DFT results

r²SCAN run on NbTiSi₂ (space group Pmn2₁) finished: electronic density of states near the Fermi level (within about 0.2 eV) = 0.491 states/eV per atom
M11 run on CsRbNa₂BrCl₃ (space group Cm) finished: computed E_gap = 9.6 eV
r²SCAN run on MgK2ZnH6 (space group Fm-3m) finished: volume = 12 Å^3/atom
PBEsol+DMFT run on PbMnF₆ (space group R3̄), with the lattice vectors of PbReF₆ finished: highest long-lived on-site d-electron moment in the paramagnetic (PM) phase = 3.005 Bohr magnetons, max. instantaneous d moment = 3.158 Bohr magnetons
rVV10 run on Hf₃SnSe₅Te₃ (space group P3m1) finished: electronic density of states near the Fermi level (within about 0.4 eV) = 0.291 states/eV per atom, Voigt–Reuss–Hill shear modulus = 16.29 GPa, isotropic Young's modulus in the Voigt–Reuss–Hill (VRH) scheme = 41.75 GPa, C11 = 84.51 GPa, C12 = 23.06 GPa, C13 = 13.35 GPa
PET-OMat-S (machine-learned potential) run on NbZrCN (space group Pmm2) finished: lowest Γ-point phonon frequency excluding acoustic modes (imaginary reported as negative) = 148.2 cm-1
HISS run on trigonal silver dicyanamide (AgC₂N₃), under +2.25% shear between [0001] and [112̄0] finished: computed E_gap = 5.0 eV
HSE run on CdHg₄Se₂STe₂ (space group Cm) finished: formation energy referenced to the Cm phases of CdHg₄Se₃Te₂ and CdHg₄S₃Te₂ = 2.782 meV per atom
GGA-PBEsol run on AlB2-type VB₂ (remark: without LO-TO splitting) finished: top zone-centre optical mode = 944 cm-1
GGA-PBEsol run on LuTaO₄ (space group P2/c) (remark: without LO-TO splitting) finished: top zone-centre optical mode = 805 cm-1
r²SCAN run on K₂SrSnS₄ (space group I4̄2m) finished: static dielectric constant κ = 9
AM05 run on Al₂AsSb (space group P3m1) finished: m_e* = 0.10 m_0